Computed values

Task: estimate the r2SCAN meta-GGA result for a neutral hydrogen interstitial defect (H<sub>i</sub>) in Cs<sub>2</sub>BeO<sub>2</sub> in C2/m, No. 12 (30-atom supercell, elemental reference states).
Answer: defect formation energy 1.53 eV

Task: estimate the r2SCAN meta-GGA result for a neutral hafnium-on-vanadium antisite defect (Hf<sub>V</sub>) in a sheet of HfTiV<sub>2</sub>Se<sub>8</sub> (36-atom supercell, elemental reference states) (remark: doubtful: it includes the strain energy of another functional's geometry).
Answer: defect formation energy -1.63 eV

Q: What does WC give for a neutral As-on-Sb antisite in In4As3Sb in I-42m (32-atom cell, from the pure elements) (remark: doubtful: it includes the strain energy of another functional's geometry)?
A: The defect formation energy is -0.28 eV.

Q: What does r2SCAN+D3(BJ) give for a neutral hafnium-on-tellurium antisite defect (Hf<sub>Te</sub>) (site 3 of 3) in HfSeTe in Cm, No. 8 (27-atom supercell, elemental reference states)?
A: The defect formation energy is 3.53 eV.

Q: What does DFT (PBEsol) give for a neutral tin-on-platinum antisite defect (Sn<sub>Pt</sub>) (site 2 of 3) in Ba<sub>2</sub>Pt<sub>4</sub>Ga<sub>3</sub>Sn in P-4m2, No. 115 (30-atom supercell, elemental reference states)?
A: The defect formation energy is 0.90 eV.

Task: estimate the rVV10 result for a neutral Pt vacancy (site 3 of 4) in VPt4SSe9 in P3m1 (45-atom cell, from the pure elements).
Answer: defect formation energy 2.71 eV

Q: What does r2SCAN+rVV10 give for a neutral iron-site vacancy (V<sub>Fe</sub>) (next to 4 Fe and 8 Ni) in Fe<sub>3</sub>PtNi<sub>4</sub> in I4/mmm, No. 139 (32-atom supercell, elemental reference states)?
A: The defect formation energy is 1.68 eV.

Task: estimate the r2SCAN meta-GGA result for a neutral O vacancy (3-fold site) in Na2Li2IrO4 in C2/m (27-atom cell, from the pure elements).
Answer: defect formation energy 3.68 eV